Calculations on an m-HfO$_{2}$ (001) slab in vacuum (P21/c, 2 cation layers) (2 O replaced by 2 F apiece on each surface per 26 Å² cell) with r2SCAN+rVV10 (remark: not checked against measurements) yield a change from the bulk in the spacing between cation layers 1 and 2 (counted from the surface, mean of both faces) of 1.8 %.